DFT results

We ran hybrid DFT (HSE06) on Rb(NH3)2S (C2/c) and found that its computed band gap is 0.00 eV.
When In3Sb (Pmmm) is calculated with hybrid DFT (HSE06), the computed band gap is 0.00 eV.
When TiV2Ga (Cmcm) is calculated with DFT (r2SCAN), the computed band gap is 0.00 eV.
We ran hybrid DFT (HSE06) on Sr2MnMoO6 (P1) and found that its computed band gap is 0.96 eV.
We ran DFT (r2SCAN) on Hf3Co2NiGa3 (P-62m) and found that its computed band gap is 0.00 eV.
We ran DFT (r2SCAN) on Hf6FeZn2 (P-62m) and found that its computed band gap is 0.00 eV.
We ran hybrid DFT (HSE06) on InSb(P2O7)2 (Pna21) and found that its computed band gap is 5.32 eV.
When BiMg30FeO32 (P4/mmm) is calculated with r2SCAN+U, the computed band gap is 1.20 eV.
When Ac3FeGa2O9 (P-3m1) is calculated with hybrid DFT (HSE06), the computed band gap is 3.46 eV.
We ran hybrid DFT (HSE06) on ordered LaSe0.5S0.5 (Pmmn) and found that its computed band gap is 0.00 eV.
When SrLaZnIn (F-43m) is calculated with DFT (r2SCAN), the computed band gap is 0.00 eV.
When C14H6CuN7 (C2221) is calculated with hybrid DFT (HSE06), the computed band gap is 3.26 eV.
We ran hybrid DFT (HSE06) on Cs3SnPS7 (P-1) and found that its computed band gap is 3.16 eV.
We ran hybrid DFT (HSE06) on Sr3Rh2O7 (I4/mmm) and found that its computed band gap is 0.00 eV.
When Fr2LiCrCl6 (P-3m1) is calculated with r2SCAN+U+rVV10, the computed band gap is 3.07 eV.
We ran hybrid DFT (HSE06) on SrCo3Pd4O12 (Im-3) and found that its computed band gap is 0.00 eV.
When RbTlHgCl4 (P21/m) is calculated with hybrid DFT (HSE06), the computed band gap is 3.97 eV.
We ran hybrid DFT (HSE06) on C9H7N3 (P-1) and found that its computed band gap is 2.62 eV.
When Ca5Si2As6 (Pbam) is calculated with DFT (r2SCAN), the computed band gap is 0.15 eV.
When K2AgBaBr5 (Cmc21) is calculated with r2SCAN+rVV10, the computed band gap is 3.20 eV.
When CmIrO4 (P21/c) is calculated with DFT (r2SCAN), the computed band gap is 0.00 eV.
When PbPtNpO6 (P-31c) is calculated with hybrid DFT (HSE06), the computed band gap is 2.70 eV.
When KZrVF7 (Pnna) is calculated with r2SCAN+U, the computed band gap is 2.34 eV.
When GaI2 (C2/m) is calculated with hybrid DFT (HSE06), the computed band gap is 2.32 eV.
We ran hybrid DFT (HSE06) on Cs6H2BrF3 (C2/m) and found that its computed band gap is 4.36 eV.
When Cu3Ga7Se12 (Cm) is calculated with hybrid DFT (HSE06), the computed band gap is 0.46 eV.
We ran hybrid DFT (HSE06) on Na2NpCl6 (P42/mnm) and found that its computed band gap is 3.61 eV.
We ran DFT (r2SCAN) on KNa4Ag3F12 (Im-3) and found that its computed band gap is 0.00 eV.
When Ca2AgAl7 (P4mm) is calculated with DFT (r2SCAN), the computed band gap is 0.00 eV.
When CuTiS2 (R3m) is calculated with DFT (r2SCAN), the computed band gap is 0.00 eV.
When RaY2Mn2O7 (I4/mmm) is calculated with hybrid DFT (HSE06), the computed band gap is 0.00 eV.
When Ba2AuN (R-3m) is calculated with hybrid DFT (HSE06), the computed band gap is 1.02 eV.